Calculations on an interstitial Ta atom in α-aluminium oxide (overall spin moment 0 μB when the defect charge is +3, 1 μB when it is +2, metastable arrangement when it is +2) with r2SCAN (remark: one charge is never the lowest (negative U); it has rearranged away from the named sites; such values missed their lab check) yield a PL FWHM (0 K, electron capture, initial charge +3) of 0.65 eV and a PL FWHM (0 K, hole capture, initial charge +2) of 0.68 eV. With r2SCAN, we obtain for C at the O position complexed with F at the O position in α-quartz silicon dioxide in P3<sub>2</sub>21 (spin magnetic moments of 0 and 1 μB in charge states +3 and +2, respectively) (remark: one charge is never the lowest (negative U); the pair isn't bound at some charges; an unsure charge correction; such values missed their lab check) a PL FWHM (0 K, electron capture, initial charge +3) of 0.75 eV.